DFT results

Within HSE06, Cs4Na2Li2TeSe3 (Fmm2) (at 3 GPa) is found to have a lowest optical phonon at the zone centre (negative if imaginary) of 50.18 cm⁻¹.
In3AlP3Sb (R3m) was studied in vdW-DF2, where its lowest optical phonon at the zone centre (negative if imaginary) equals 33.11 cm⁻¹.
Hf2AlN3 (Immm) was studied in RPA@r2SCAN, where its energy of formation equals -1.48 eV per atom.
Within PBEsol, CaZnSSe (P-4m2) is found to have a volume of 26.0 Å³ per atom.